Simulation summary

the HfZrBi(110) surface in I4mm, #107 (13.2 Å film) was studied in MACE-MPA-0 (machine-learned potential), where its E<sub>surf</sub> equals 1.07 J/m².

the TiNb<sub>2</sub>Si<sub>6</sub>(001) surface in C222, #21 (6.6 Å film) was studied in hybrid DFT (HSE06) (remark: doubtful: it includes the strain energy of another functional's geometry), where its E<sub>surf</sub> equals 2.55 J/m².

The (100) surface of CaCuAl in Pnma (10.5 Å film) was studied in GAM (remark: doubtful: it includes the strain energy of another functional's geometry), where its E<sub>surf</sub> equals 1.10 J/m².

the Ga<sub>5</sub>NAs<sub>4</sub>(100) surface in Imm2, #44 (5.8 Å film) was studied in r2SCAN+SOC (remark: doubtful: it includes the strain energy of another functional's geometry), where its E<sub>surf</sub> equals 0.70 J/m².

the K<sub>2</sub>HgCl<sub>4</sub>(010) surface in C2/m, #12 (10.4 Å film) was studied in PET-OMAD-S (machine-learned potential), where its E<sub>surf</sub> equals 0.09 J/m².

the Pd<sub>6</sub>CuAl<sub>2</sub>(100) surface in Fmmm, #69 (8.0 Å film) was studied in HSE12s (remark: doubtful: it includes the strain energy of another functional's geometry), where its E<sub>surf</sub> equals 1.43 J/m².

Within HISS, the (110) surface of Sr2MgSn in Fm-3m (17.0 Å film) (remark: doubtful: it includes the strain energy of another functional's geometry) is found to have an E<sub>surf</sub> of 0.55 J/m².

Within DFT-PBEsol, the Rb<sub>2</sub>PdBr<sub>4</sub>Cl<sub>2</sub>(101) surface in I4/mmm, #139 (11.8 Å film) is found to have an E<sub>surf</sub> of 0.08 J/m².

Within DFT-PBEsol, the (11-20) surface of Ti2CSb in R-3m (8.0 Å film) is found to have an E<sub>surf</sub> of 1.92 J/m².

the Nb<sub>4</sub>GaC<sub>2</sub>P(11-20) surface in P-6m2, #187 (6.4 Å film) was studied in DFT (r2SCAN), where its E<sub>surf</sub> equals 2.52 J/m².

the L10 PtHg(110) surface (8.4 Å film) was studied in SG4 (remark: doubtful: it includes the strain energy of another functional's geometry), where its E<sub>surf</sub> equals 1.17 J/m².

Within SevenNet-l3i5 (machine-learned potential), the Fe<sub>2</sub>PtPdNi<sub>2</sub>(110) surface in P4/mmm, #123 (5.6 Å film) is found to have an E<sub>surf</sub> of 2.00 J/m².

Within DFT-PBEsol, the Mg<sub>6</sub>Ga<sub>5</sub>Al(001) surface in Immm, #71 (6.4 Å film) is found to have an E<sub>surf</sub> of 0.76 J/m².

Within SevenNet-l3i5 (machine-learned potential), the Cd<sub>2</sub>HgTe<sub>3</sub>(010) surface in Imm2, #44 (6.9 Å film) is found to have an E<sub>surf</sub> of 0.18 J/m².

The (100) surface of In2TeS4 in I4/m (10.9 Å film) was studied in PET-OMat-S (machine-learned potential), where its E<sub>surf</sub> equals 0.20 J/m².

Within DFT-PBEsol, the BaCu<sub>2</sub>Ga<sub>5</sub>(010) surface in Immm, #71 (17.7 Å film) is found to have an E<sub>surf</sub> of 1.00 J/m².

the Rb<sub>2</sub>MgClBr<sub>3</sub>(100) surface in Immm, #71 (12.5 Å film) was studied in hybrid DFT (HSE06), where its E<sub>surf</sub> equals 0.17 J/m².

Within DFT-PBEsol, the V<sub>2</sub>Ir<sub>3</sub>Al(110) surface in P4/mmm, #123 (7.9 Å film) is found to have an E<sub>surf</sub> of 3.05 J/m².

The (11-20) surface of CsZnInCl6 in P312 (6.5 Å film) was studied in DFT-PBEsol, where its E<sub>surf</sub> equals 0.07 J/m².

the BaSr<sub>4</sub>Ca<sub>8</sub>(100) surface in C2/m, #12 (18.9 Å film) was studied in HSEsol (remark: doubtful: it includes the strain energy of another functional's geometry), where its E<sub>surf</sub> equals 0.52 J/m².

the FeCo<sub>3</sub>Ga<sub>2</sub>(110) surface in P4/mmm, #123 (8.0 Å film) was studied in PET-OMat-S (machine-learned potential), where its E<sub>surf</sub> equals 1.68 J/m².

Within hybrid DFT (HSE06), the Li<sub>2</sub>RaSnSe<sub>4</sub>(100) surface in I-42m, #121 (3.6 Å film) is found to have an E<sub>surf</sub> of 0.33 J/m².

Within PET-OMat-S (machine-learned potential), the PtIn<sub>2</sub>(101) surface in I4/mcm, #140 (6.4 Å film) is found to have an E<sub>surf</sub> of 0.62 J/m².

the Cs<sub>2</sub>BiF<sub>6</sub>(111) surface in Fm-3m, #225 (16.1 Å film) was studied in PET-MAD-S 1.6 (machine-learned potential), where its E<sub>surf</sub> equals 0.12 J/m².